rhombohedral BiAlO3(11-20) | DFT (r2SCAN) (remark: perhaps lowered by a distortion) | γ_surf: 0.98 J/m²
MoZn7 (Fm-3m), C interstitial defect | DFT (r2SCAN) (remark: sensitive to the k-mesh) | E_bind (single C interstitial): -1.89 eV
Cu2Ga2Se3S(110) (C2) | DFT (r2SCAN) | γ_surf: 0.46 J/m²
CuGaSnS4(110) (Imma) | r²SCAN+rVV10 | ionisation energy I at the semilocal level: 5.73 eV | semilocal EA: 4.75 eV
PtPb (P63/mmc) | r²SCAN with the RPA's correction | RPA-corrected average energy of a set of vacancies: 1.41 eV
ZrOTe (P4/nmm) | r²SCAN+D4 | G-modulus: 34 GPa | Young's modulus (Y): 83 GPa
Ga5P3Te3 (Pc) | r²SCAN+rVV10 | formation energy: -0.42 eV atom⁻¹
Ag4CdGe2S7 (Cc) | a search for surface states (r²SCAN+rVV10) (remark: may differ on a face or cut of like energy; a learned potential puts a cut that couldn't be used 0.13 J/m² lower) | surface band gap (semilocal DFT): 0.00 eV
Cs2AgNbSe4 (Fddd) | a fit to the RPA's screening (on r²SCAN's bands) | inverse screening radius: 1.17 Å⁻¹
In3SbS2 (Cc) | hybrid DFT (HSE06) | calculated direct gap E_g^dir: 0.83 eV | calculated E_g (with SOC): 0.55 eV
HgAl2O4 (Fd-3m) | DFT (r2SCAN) | mean atomic volume: 10.8 Å³ per atom
scheelite ScVO4, O vacancy | r²SCAN, against HSE06's band edges | E_C − E_D of the O vacancy: 0.31 eV | depth of the deepest CTL from the closest band edge: 1.08 eV
Ga2TeS2 (I41md), (110) surface | band alignment in G0W0 (on r²SCAN's bands) | quasiparticle ionisation energy (IE) from G_0W_0: 6.77 eV | E_vac − E_CBM (G0W0, most stable face): 3.24 eV
CdAlAsTe (R3m) | hybrid DFT (HSE06) | calculated direct gap E_g^dir: 1.13 eV
In3AlP4 (I-42m), (102) surface | DFT (r2SCAN) | ionisation energy: 5.58 eV
HfRhCu2 (P4/mmm), neutral Hf vacancy, Hf-rich | DFT (r2SCAN) | ΔE_f: 1.26 eV